{"formula": "ordered ScP0.5As0.5", "sg": "R-3m, No. 166", "xc": "optPBE-vdW", "D(E) averaged from about 0.4 eV below to about 0.4 eV above EF [states/eV per atom]": 0.147}
{"formula": "Sc2NO", "sg": "R-3m, No. 166", "case": "neutral Sc vacancy, supercell size: 28 atoms", "xc": "AM05", "D(E) averaged from about 0.4 eV below to about 0.4 eV above EF [states/eV per atom]": 0.232}
{"formula": "HfTiMoCo", "sg": "F-43m, No. 216", "xc": "optB86b-vdW", "D(E) averaged from about 0.4 eV below to about 0.4 eV above EF [states/eV per atom]": 0.959}
{"formula": "Hf8C4N", "sg": "R-3m, No. 166", "xc": "optB88-vdW", "D(E) averaged from about 0.4 eV below to about 0.4 eV above EF [states/eV per atom]": 0.363}
{"formula": "NbPt12Al3", "sg": "P4/mmm, No. 123", "case": "In-for-Al substitution (site 2 of 2), 1 in every 6 substituted", "xc": "v2-sregTM", "D(E) averaged from about 0.4 eV below to about 0.4 eV above EF [states/eV per atom]": 0.469}
{"formula": "Mg4YPt2", "sg": "P42/mnm, No. 136", "case": "Ag-for-Mg substitution, 1 in every 32 substituted", "xc": "HSE06 hybrid DFT", "D(E) averaged from about 0.4 eV below to about 0.4 eV above EF [states/eV per atom]": 0.417}
{"formula": "Ti2Si", "sg": "I4/mcm, No. 140", "xc": "BEEF-vdW", "D(E) averaged from about 0.4 eV below to about 0.4 eV above EF [states/eV per atom]": 0.684}
{"formula": "manganese gallium nitride", "sg": "R-3m, No. 166", "case": "C-for-N substitution, 1 in every 7 substituted", "xc": "r2SCAN meta-GGA", "D(E) averaged from about 0.4 eV below to about 0.4 eV above EF [states/eV per atom]": 0.580, "spin polarization near the Fermi level [%]": -29.43, "net spin magnetization integrated over the cell [μB]": 72.15, "highest spin moment of any atom [μB]": 3.285}
{"formula": "ordered TiTa0.5Nb0.5C2", "sg": "Pmmm, No. 47", "case": "neutral C vacancy (next to 2 Nb, 2 Ta and 2 Ti), supercell size: 32 atoms", "xc": "GGA-PBEsol", "D(E) averaged from about 0.4 eV below to about 0.4 eV above EF [states/eV per atom]": 0.289}
{"formula": "cubic niobium-three-tin", "xc": "LAK", "D(E) averaged from about 0.4 eV below to about 0.4 eV above EF [states/eV per atom]": 1.112}
{"formula": "W3Ru", "sg": "Pm-3n, No. 223", "case": "Zr-for-W substitution, 1 in every 24 substituted", "xc": "HSE06 hybrid DFT", "D(E) averaged from about 0.4 eV below to about 0.4 eV above EF [states/eV per atom]": 0.753}
{"formula": "La2Y2Sn2O", "sg": "I4/mmm, No. 139", "xc": "vdW-DF-C09", "D(E) averaged from about 0.4 eV below to about 0.4 eV above EF [states/eV per atom]": 0.802}